Computed values

Compound, Space group, System, Theory, Maximum long-time d-shell magnetic moment in the paramagnetic phase [μB], Largest instantaneous d-shell moment m_inst [μB], Mass enhancement m*/m
Zr₂TiHfO₂, "Pm, monoclinic", Pm atomic arrangement with 62% mixed pairs, PBEsol+DMFT, 0.058, 1.512, 1.078
SnFe₂Ti, "P4/mmm, tetragonal", constrained to the TiFe₂Al lattice, PBEsol+DMFT, 0.079, 1.614, 1.373